A two-dimensional structure of 3R-niobium diselenide (No. 160) (1 layer) was studied in PBE+D3(BJ), where its mean nearest-neighbour (NN) spacing equals 2.599 Å, its height difference Δz between the highest and lowest atoms equals 3.367 Å and its a-axis lattice constant equals 3.429 Å.
The (100) surface of PdNiGe2 (Pmn21) (7.0 Å film) was studied in PBEsol, where its mean nearest-neighbour (NN) spacing equals 2.365 Å, its slab thickness between the outermost nuclei equals 5.262 Å and its shortest interatomic contact equals 2.288 Å.
Within PBE+D3(BJ), a two-dimensional structure of tolbachite (copper(II) chloride) (1 layer) is found to have a mean nearest-neighbour (NN) spacing of 2.285 Å, a height difference Δz between the highest and lowest atoms of 2.764 Å, an a-axis lattice constant of 3.312 Å and a unit-cell parameter b of 6.849 Å.
Within PBE, the (11-20) facet of WC-type tantalum nitride (13.3 Å film) is found to have a mean nearest-neighbour (NN) spacing of 2.185 Å, a slab thickness between the outermost nuclei of 11.63 Å and a shortest interatomic contact of 2.063 Å.
Within PBE, the (100) facet of tetragonal NiCoFe2 (No. 139) (5.5 Å film) is found to have a mean nearest-neighbour (NN) spacing of 2.475 Å, a slab thickness between the outermost nuclei of 3.598 Å and a shortest interatomic contact of 2.472 Å.
The (001) facet of monoclinic SnGeO4 (No. 14) (7.6 Å film) was studied in PBEsol, where its mean nearest-neighbour (NN) spacing equals 1.873 Å, its slab thickness between the outermost nuclei equals 6.814 Å and its shortest interatomic contact equals 1.770 Å.
The (11-20) surface of CaHfO2F2 (R3m) (3.7 Å film) was studied in PBE, where its mean nearest-neighbour (NN) spacing equals 2.062 Å, its slab thickness between the outermost nuclei equals 2.653 Å and its shortest interatomic contact equals 1.955 Å.
Within rev-vdW-DF2, a two-dimensional structure of tetragonal Fe2AsCl (No. 99) (1 layer) is found to have a mean nearest-neighbour (NN) spacing of 2.425 Å, a height difference Δz between the highest and lowest atoms of 3.467 Å and an a-axis lattice constant of 3.416 Å.
The (10-10) facet of hexagonal FePd (iron palladium) (No. 194) (9.3 Å film) was studied in PBEsol, where its mean nearest-neighbour (NN) spacing equals 2.532 Å, its slab thickness between the outermost nuclei equals 8.319 Å and its shortest interatomic contact equals 2.483 Å.
Within PBEsol, the (11-20) facet of hexagonal SnAgAu2 (No. 187) (4.2 Å film) is found to have a mean nearest-neighbour (NN) spacing of 2.710 Å, a slab thickness between the outermost nuclei of 2.232 Å and a shortest interatomic contact of 2.692 Å.
The (0001) facet of ilmenite zinc metastannate (9.5 Å film) was studied in PBE, where its mean nearest-neighbour (NN) spacing equals 2.002 Å, its slab thickness between the outermost nuclei equals 7.443 Å and its shortest interatomic contact equals 1.914 Å.
Within PBE, the (0001) facet of rhombohedral W4Nb (No. 166) (13.9 Å film) is found to have a mean nearest-neighbour (NN) spacing of 2.670 Å, a slab thickness between the outermost nuclei of 12.39 Å and a shortest interatomic contact of 2.517 Å.
Within LDA, the (110) facet of tetragonal NiCoGeSi (No. 99) (8.9 Å film) is found to have a mean nearest-neighbour (NN) spacing of 2.298 Å, a slab thickness between the outermost nuclei of 6.768 Å and a shortest interatomic contact of 2.206 Å.
Within PBE+D3(BJ), a two-dimensional structure of tetragonal SnCuO2 (No. 99) (2 layers) is found to have a mean nearest-neighbour (NN) spacing of 2.025 Å and a height difference Δz between the highest and lowest atoms of 5.924 Å.
Within r2SCAN, the (010) facet of orthorhombic GaIn2Sb3 (No. 44) (6.8 Å film) is found to have a mean nearest-neighbour (NN) spacing of 2.748 Å, a slab thickness between the outermost nuclei of 4.913 Å and a shortest interatomic contact of 2.705 Å.
A (001) surface slab of WSi2 (tungsten disilicide) (about 12 Å thick, with Ge for the outermost Si) was studied in PBE, where its mean nearest-neighbour (NN) spacing equals 2.617 Å, its height difference Δz between the highest and lowest atoms equals 10.76 Å and its minimum distance d_min from a substitution site to any atom in the rest of the slab equals 2.722 Å.